Simulation summary

Task: estimate the r2SCAN+rVV10 result for Ca3EuO4 (01-18) (R-3m).
Answer: work function φ 2.17 eV